A Ta atom (in C12H29N3Ta; bonded to 3 N, and to Si of the surface) of reacted Ta(NtBu)(NEt2)3 (split into C12H29N3Ta (on Si) and C4H10N (on Si)) on bare Si(100) in the p(2×2) buckled-dimer reconstruction (coverage 0.42 × 10¹⁴ cm⁻²) was studied in r2SCAN on r2SCAN+rVV10 geometries (remark: other products may be lower), where its Bader charge of Ta (ground state) equals 2.04 e.